Simulation summary

uncharged aqueous species [Ba(OH)₂(H₂O)₆], square antiprismatic, singlet | B3LYP-D4/C-PCM with 12 explicit outer waters | average number of hydrogen bonds donated to outer-sphere water molecules 10.5 | average number of HBs accepted from the outer solvating waters 6